{"formula": "silicon dangling bond back-bonded to three oxygen atoms near the interface of SiO2 with Si0.75Ge0.25(110) coherently strained to Si", "case": "4.3 Å into the amorphous SiO2 from interface 2, total charge 0, reaction: Si-H + NH3 → Si-NH2 + H2", "xc": "r²SCAN+rVV10", "remark": "one path at one site in one model; an end point may not be fully relaxed; may include a change elsewhere in the stack; more than one step, with one saddle converged; not checked against measurements", "saddle-point energy measured from the neutral passivated site and a gas-phase NH3 molecule at infinite separation [eV]": 1.26}
{"formula": "a Ga dangling bond (backed by three N) near the interface of SiO2 on the polar faces of Al0.25Ga0.75N", "case": "0.6 Å into the Al0.25Ga0.75N from interface 1, the metal face, (0001), of Al0.25Ga0.75N against SiO2, total charge 0, reaction: among the atoms of Ga-H + NH3, a step that breaks Ga-H, Ga-O and N-H and forms Al-N, Al-H, Ga-O and H-H", "xc": "r²SCAN+rVV10", "remark": "one path at one site in one model; a more direct path may be much lower; the H2 is bound to the site; not checked against measurements", "saddle-point energy measured from the neutral passivated site and a gas-phase NH3 molecule at infinite separation [eV]": -0.11}